formula & symmetry & system & theory & remark & CBM effective mass [mₑ] & measured \\
\hline
hexagonal PbHfO$_{3}$ & P6$_{3}$/mmc, #194 & - & r²SCAN & - & 0.48 & - \\
rhombohedral BaBi$_{2}$Al$_{2}$O$_{7}$ & R32, #155 & - & TPSS & - & 0.86 & - \\
tetragonal Ca$_{4}$Ti$_{3}$O$_{10}$ & I4/mmm, #139 & at 20 GPa & GGA-PBEsol & - & 0.51 & - \\
orthorhombic MgHgTe$_{2}$ & Pmn2$_{1}$, #31 & -0.75% uniaxial strain along [010] & r²SCAN & - & 0.11 & - \\
monoclinic RbAlS$_{2}$ & C2/c, #15 & - & GGA-PBEsol & - & 0.32 & - \\
chalcopyrite-type ZnSiP$_{2}$ & - & +1.6% biaxial strain in the (001) plane & HSE & - & 0.35 & unstrained ZnSiP2 (I-42d): electron mass = 0.4 m_e (single crystal) \\
tetragonal Be$_{2}$CuAlTe$_{4}$ & I$\bar{4}$2m, #121 & - & LDA & - & 0.38 & - \\
triclinic Mg$_{4}$Sn$_{3}$GeAs$_{8}$ & P1, #1 & +1% uniaxial strain along [001] & mBEEF & - & 0.11 & - \\
rhombohedral Mg$_{3}$In$_{2}$O$_{6}$ & R3m, #160 & - & r²SCAN & - & 0.35 & - \\
monoclinic C$_{4}$H$_{4}$N$_{8}$ & P2$_{1}$/c, #14 & at 1.5 GPa & r²SCAN+D3(BJ) & - & 1.46 & - \\
CaSnS2 & Fd-3m & - & r²SCAN & - & 0.36 & - \\
V2OH2F2 & C2/c & +1.2% shear strain between [010] and [001] & optB88-vdW & - & 2.33 & - \\
orthorhombic InAl$_{3}$P$_{3}$Sb & Pmm2, #25 & +2% uniaxial strain along [001], other dimensions held & GGA-PBEsol & doubtful & 0.30 & - \\
trigonal Sn$_{2}$TeS$_{6}$ & P$\bar{3}$1m, #162 & - & r²SCAN+D3(BJ) & - & 0.58 & - \\
monoclinic MgAgGaTe$_{3}$ & Cm, #8 & - & GGA-PBEsol & doubtful: the gap is so narrow that the bands may be inverted & 0.07 & - \\
Cr2OSBr2 & Pmmn & - & TM & doubtful & 1.40 & - \\
rhombohedral Mg$_{2}$Zn$_{2}$S$_{3}$Te & R3m, #160 & - & TASK & - & 0.27 & - \\
rhombohedral CaLaPTe & R3m, #160 & - & HSE12 & - & 0.36 & - \\
Cs2AgRhCl6 & Fm-3m & - & OFR2 & - & 0.44 & - \\
Ca2MnO3 & Immm & +2.4% uniaxial strain along [010] & r²SCAN & - & 1.02 & - \\
fcc Ar & - & - & rVV10 & - & 0.54 & electron mass = 0.5 m_e (solid, from Wannier series of Xe impurity, impurity exciton spectra) \\
monoclinic Sc$_{2}$GeO$_{5}$ & C2/c, #15 & -1% uniaxial strain along [010] & HSE & - & 0.71 & - \\
B7NP6 & I-4m2 & +3% biaxial strain in the (001) plane, other dimensions held & GGA-PBEsol & - & 0.33 & - \\
tetragonal CaAl$_{2}$S$_{4}$ & I422, #97 & -0.8% uniaxial strain along [100] & LDA & - & 0.47 & - \\